DFT results

amorphous phase of Al2O3, reaction Al-O + H2S → Al-SH + H-O of one molecule with one Al-O bond, with the unreacted molecule adjacent to a single typical 1.82 Å bond, target Al 5-fold coordinated by O, leaving O 3-fold by Al at 118° and 132° to the bond | r2SCAN+rVV10 (remark: a learned potential made the glass; other bonds change too) | Bader charge on the attacked Al atom: 2.51 e | Bader charge on the leaving O atom: -1.63 e | Bader charge on the S atom of the molecule: -0.07 e | Bader charge on the transferred H atom: 0.04 e